DFT results

formula; system; functional; remark; result
pristine Cu(111) slab; band of the symmetric Cu-O stretch of O bonded to three Cu (one mode per cell) at the reacting site after the step MoO2Cl2 → MoOCl2* + O*, A_cell = 0.9 nm²; rev-vdW-DF2; "such values missed their lab check in r2SCAN+rVV10; the product may have lower forms"; harmonic frequency 498 cm^-1
cubic ZnS (F-43m) with Br on 1.56% of the S sites (4.0×10²⁰ cm⁻³); periodic array of neutral dopants, at the undoped r2SCAN lattice, no spin-orbit coupling; r2SCAN; the same calculation in HSE06 missed its lab check; "E_F − E_VBM 3.413 eV; shift of the absorption edge to higher energy 0.771 eV; m*_e,opt 0.362 m0; unscreened free-carrier plasma energy 1.23 eV"